{"formula": "diffusion of the W self-interstitial along the (114)[1-10] symmetric tilt grain boundary in C11b WSi2", "xc": "r²SCAN", "remark": "not checked against measurements", "segregation energy relative to the same defect in bulk WSi2 (negative = favourable) [eV]": -6.05}
{"formula": "amorphous SiO2 surface with an OH density of 4.1 nm⁻²", "case": "reaction O-[C4H12NSi]* + WCl5 → O-WCl4* + [C4H12NSi]Cl at a full inhibitor layer of bis(dimethylamino)dimethylsilane (bound by SiMe2(NMe2)2 + H* → SiC4H12N* + C2H7N; 2.1 per nm²), less one molecule per cell,, in-plane cell area 1.45 nm²", "xc": "rev-vdW-DF2//r2SCAN+rVV10", "remark": "not checked against measurements; one patch of a glass that a learned potential made; the reference layer relaxed to a lower form; the slab has a lower form", "apparent activation energy relative to the separated reactants [eV]": 1.36, "E_TS − E_IS, with the adsorbed state as initial state (IS) [eV]": 2.16, "reaction energy from the separated reactants to the adsorbed products [eV]": -0.31, "overall reaction energy, separated reactants to separated products [eV]": 0.57}